DFT results

scalar-relativistic PBE0 predicts that an isolated neutral S–Mn atom pair (zero of energy at infinitely separated atoms, lowest electronic state obtained) (remark: not checked against measurements) has an interaction energy ΔE_int at 0.5 Å of 812.7 eV, an interaction energy ΔE_int at 0.6 Å of 474.8 eV, an interaction energy ΔE_int at 0.7 Å of 284.7 eV, an interaction energy ΔE_int at 0.8 Å of 166.0 eV, an interaction energy ΔE_int at 0.9 Å of 98.76 eV and an interaction energy ΔE_int at 1 Å of 61.02 eV.
rev-vdW-DF2//r2SCAN+rVV10 gives the etch step *Ru + *Cl → RuCl(g) (the Ru is an adatom, and takes Cl from the terrace) on Ru(0001) with a terrace Cl coverage of 1.0 nm⁻² (in-plane supercell area: 1.01 nm2) (remark: not checked against measurements) a reaction energy to the adsorbed product in its most stable configuration found of 0.02 eV.
HISS predicts that an O vacancy holding one H in amorphous In-Zn oxide (In:Zn = 1:1) (mean over sites) (remark: a learned potential made the glass; not checked against measurements; leaves out levels buried in the valence band, so may be too shallow; some of its traps are shallow in r2SCAN, and may ionise in a larger cell) has an occupied Kohn-Sham defect level with respect to the conduction band edge, charge -1 of -0.86 eV.
HISS + transition-state theory with a kT/h prefactor gives near-interface trivalent silicon (two Si back bonds, one O back bond), Al₂O₃ on Si(001) (0.6 Å into the Si from interface 1, the upper (001) face of Si against Al2O3, total charge 0, reaction: Si-H → bare Si + H in a nearby bond) (remark: one path at one site in one model; the same calculation in HSE06 missed its lab check) a log₁₀ of the forward reaction rate (s⁻¹) including zero-point energy at 125 °C of -26.8, a log₁₀ of the forward reaction rate (s⁻¹) including zero-point energy at 400 °C of -10.3, a log10 k_−1 (k_−1 in s⁻¹, reverse step, ZPE-corrected) at 125 °C of 2.9 and a log10 k_−1 (k_−1 in s⁻¹, reverse step, ZPE-corrected) at 400 °C of 7.2.
CCSD(T)//ωB97X-D3(BJ) gives the MoO₂F + HF abstraction channel of the gas-phase H + MoO₂F₂ reaction (remark: the same calculation in ωB97M-V missed its lab check on activation energies; its basis overbinds saddles with such heavy atoms, so the barrier is probably too low) a ΔH‡(298 K) relative to separated reactants on the doublet surface of 57.2 kJ mol⁻¹.
r2SCAN ΔSCF on r2SCAN+rVV10 geometries predicts that a C atom (bonded to H, 2 C and Mg; one of 5 alike) of intact adsorbed MgCp2 on bare Rh(111) (coverage 1.01 per nm²) (remark: not checked against measurements; partly dissociated, with a bond stretched by over 18%; at best metastable, as a reacted form is lower; a charge-transfer final state, so the main line may lie higher) has a core-level C 1s binding-energy shift (relative to C bonded to H, 2 C and Mg in gaseous MgCp2, after adding the adsorbate-free surface's work function) of -0.47 eV and a final-state (screening) part of the C 1s shift (relative to C bonded to H, 2 C and Mg in gaseous MgCp2, after adding the adsorbate-free surface's work function) of -2.16 eV.
HSE06 (relaxed in HSE06) gives Cl_i in a-Ga₂O₃ (site where it relaxes to chloride at q = -1, with Cl–Ga bonds of 2.35 and 2.55 Å, Fermi level at the CBM, referenced to ½Cl₂) (remark: a learned potential made the glass; not checked against measurements; one site in one model) an E^f (q = -1) of -0.63 eV.
HSE06 (partly with r2SCAN force constants) + T-matrix and Boltzmann transport gives substitutional Ti on the Zn site in wurtzite zinc monoxide (P6₃mc, #186) (direction-averaged, defect charge +2, carrier-phonon scattering not included) (remark: the same calculation in r2SCAN missed its lab check on dopants that give free carriers; the defect's scattering is probably a little low) a number density of defects degrading the 300 K lattice thermal conductivity by 10% of 3.1e+19 cm^-3 and a number density of defects degrading the 300 K lattice thermal conductivity by 50% of 4.7e+20 cm^-3.